With r2SCAN, we obtain for the (110) surface of Sr3TiNb4O15 (space group Pc) a surface energy of 1.09 J m-2.